First-principles data

Calculations on the gas-phase dissociation TiCl2(NEtMe) → TiCl(NEtMe) + Cl with ωB97M-V//ωB97X-D3(BJ) (remark: not checked against measurements) yield an energy required to break the bond at T = 0 K of 4.81 eV.
With r2SCAN, we obtain for the vacancy–aluminum complex (VLa–AlLa) in A-La2O3 (most stable geometry for each charge state) (remark: not checked against measurements) a defect relaxation volume in charge state -3 at E_F = E_VBM of -3.3 Å^3, a relaxation volume at charge -3, Fermi level at the bottom of the conduction band of -4.1 Å^3, a linear strain dependence of the formation energy under in-plane biaxial tension on (001), defect charge -3, Fermi level pinned at the valence band edge of 82 meV/%, a dE_f/dε for uniaxial stress ∥ [100] (ε > 0 in tension, q = -3, E_F = E_VBM, min. over orientations) of -3 meV/% and a maximum strain derivative of the defect formation energy over orientations, uniaxial tension along [100], charge state -3, Fermi level at the VBM of 25 meV/%.
With HSE06 (relaxed in HSE06), we obtain for H_i defect in amorphous In-Ga-Zn oxide, cation ratio In:Ga:Zn = 2:3:1 (sample #1, 174 atoms) (remark: a learned potential made the glass; not checked against measurements; the RPA puts such levels lower in energy) an E_CBM − ε(+1/-1) for the lowest-energy site at each q (hydride only at q = -1) of -0.84 eV and an energy of the conduction band minimum relative to the (+1/-1) transition level, between each charge state's most favourable site of -0.61 eV.
With PBEsol, we obtain for polar orthorhombic (Pca21) HfO2 with Si on 6.25% of the cation sites (stress-free, one quasi-random Hf30Si2O64 cell, single domain, axis 1 the long one and 3 along the polarization as counted from fluorite) (remark: not checked against measurements) an elastic stiffness constant C11 of 297 GPa, an elastic stiffness constant C22 of 374 GPa, an elastic stiffness constant C33 of 372 GPa, an elastic stiffness constant C23 of 133 GPa, an elastic stiffness constant C13 of 87 GPa and an elastic stiffness constant C12 of 122 GPa.